DFT results

- amorphous Ga-Zn mixed oxide with a molar Ga-to-Zn ratio of 5:1, metal with a share of the trapped electrons at interstitial H (charge -1; with two electrons trapped on metals): HSE06 ΔSCF on r²SCAN geometries (remark: not checked against measurements; a learned potential made the glass; some sites may ionize in a larger cell; most sites include a lasting rearrangement of the glass) Zn 2p binding energy shift scatter (1σ, 9 sites where the selected atom is Zn) 0.44 eV
- In-Ga-Zn oxide (amorphous, 4:2:3 metal atomic ratio), nearest metal to an H on metal at an O vacancy holding one H (charge -1; with two electrons trapped on metals): LAK ΔSCF on r²SCAN geometries (remark: not checked against measurements; a learned potential made the glass; most sites may ionize in a larger cell; most sites are probably less stable than at charge +1) Zn 2p binding energy shift scatter (1σ, 8 sites where the selected atom is Zn) 0.19 eV
- In-Ga-Zn oxide (amorphous, 1:2:1 metal atomic ratio), nearest metal to an H on metal at an O vacancy holding one H (charge -1; with two electrons trapped on metals): r²SCAN ΔSCF (remark: not checked against measurements; a learned potential made the glass; some sites may ionize in a larger cell; some sites include a lasting rearrangement of the glass; most sites are probably less stable than at charge +1) Zn 2p binding energy shift scatter (1σ, 9 sites where the selected atom is Zn) 0.25 eV
- amorphous In-Zn mixed oxide with a molar In-to-Zn ratio of 1:1, metal atom (of those within 4 Å) whose 1s level changes most at an O vacancy (charge +2): HSE06 ΔSCF on r²SCAN geometries (remark: not checked against measurements; a learned potential made the glass; some sites include a lasting rearrangement of the glass) Zn 2p binding energy shift scatter (1σ, 17 sites where the selected atom is Zn) 0.36 eV